{"compound": "silicon dangling bond bonded to three N with Sb substituted for the silicon atom, near the interface of Si3N4 on the polar faces of GaN", "system": "1.0 Å into amorphous Si3N4 from interface 2 (N face, (000-1), of GaN)", "method": "r2SCAN meta-GGA", "remark": "one site in one model; one charge is only metastable; the same calculation in HSE06 missed its lab check", "transition level above valence band of GaN (0/-1) [eV]": 3.60, "transition level above valence band of GaN (0/-2) [eV]": 3.55, "transition level above valence band of GaN (-1/-2) [eV]": 3.50}
{"compound": "amorphous In-Ga-Zn-O (In:Ga:Zn = 1:2:1)", "system": "O atom (neighbours Ga at 1.80 Å (which has 4 O), Ga at 1.83 Å (4 O), Zn at 1.94 Å (4 O)), pristine, quenched model 5, 1 eV broadening, energies calibrated against the measured ZnO peak", "method": "LAK with a full core hole on r2SCAN geometries", "remark": "such values missed their lab check; a learned potential made the glass", "onset of the O K-edge absorption (where the cross-section reaches 0.25 Mb) [eV]": 532.42, "centroid of the O K-edge absorption (over 528 to 548 eV) [eV]": 538.91, "peak energy of the O K-edge absorption (1st of 2 peaks) [eV]": 535.7, "peak energy of the O K-edge absorption (2nd of 2 peaks) [eV]": 541.2}
{"compound": "interstitial O at the Σ5 (210)[001] symmetric tilt grain boundary in rock-salt TiN", "system": "solute coverage of one atom per 0.80 nm²", "method": "RPBE", "remark": "not checked against measurements", "Rice-Wang change in the work of separation per solute atom (negative if embrittling) (solute at its most stable site on either fracture surface) [eV]": -1.19}
{"compound": "CdTe", "system": "Cd-site vacancy (V_Cd), M_tot = 1 μ_B at q = -1, M_tot = 0 μ_B at q = -2", "method": "r2SCAN meta-GGA", "remark": "one charge is never the lowest (negative U); such values missed their lab check", "relaxation energy (charge -1, from the geometry of charge -2) [eV]": 0.06, "Huang Rhys factor (charge -1, from the geometry of charge -2)": 5.7, "effective phonon energy (charge -1, along the -1/-2 configuration coordinate) [meV]": 6, "relaxation energy (charge -2, from the geometry of charge -1) [eV]": 0.08, "Huang Rhys factor (charge -2, from the geometry of charge -1)": 7.8, "effective phonon energy (charge -2, along the -1/-2 configuration coordinate) [meV]": 8}
{"compound": "N2O(a) → N2(a) + O(a) on Ru(0001) precovered with 0.6 p-cymene/nm²", "system": "1.59 nm² cell, cymene: p-cymene", "method": "r2SCAN+rVV10//rev-vdW-DF2", "remark": "not checked against measurements", "reaction energy (each species adsorbed separately) [eV]": -2.99}
{"compound": "Si", "space_group": "Fd-3m, #227", "system": "O replacing Si at a full screw dislocation, Burgers vector 1/2⟨110⟩, line along ⟨110⟩, core structure: glide set, reconstructed with a double period, one defect per 15.4 Å of line", "method": "r2SCAN meta-GGA", "distance from O to its nearest atom (at the core, charge 0) [Å]": 1.68, "Löwdin charge of O (at the core, charge 0) [e]": -0.78, "distance of its best site from the core's centre (charge 0) [Å]": 3.2, "excess Voronoi volume of its best site in the clean core (charge 0) [%]": 4.8}
{"compound": "(101)-oriented alpha-cristobalite SiO2 with 4.9 Q3 Si-OH surface sites per nm²", "system": "band of the symmetric C-H stretch of CH3 bonded to C (2 modes per cell) at the reacting site after the step O-HfCl3* + iPrOH → O-HfCl2(OiPr)* + HCl (earlier: HfCl4 binds at O-H and loses Cl as HCl), cell area 1.6 nm²", "method": "r2SCAN+rVV10", "remark": "the product may have lower forms", "mean length of the stretching bonds [Å]": 1.093, "Cartesian force constant between the bond's two atoms (along the bond) [eV/Å²]": 29.9}
{"compound": "ZB Al0.75Sc0.25N:Hf,C (4.17% of cations replaced by Hf, 4.17% of anions by C)", "system": "zero external stress, random alloy modelled by one Al34Sc12Hf2C2N46 SQS", "method": "DFT-LDA", "remark": "the same calculation in HSE06 missed its lab check", "calculated band gap (counting any defect levels) [eV]": 2.2}